Task: estimate the RPA, on RPBE's structures result for AlAgLi2(111) [F-43m] (sites: 1).
Answer: RPA adsorption energy of NH3 -0.65 eV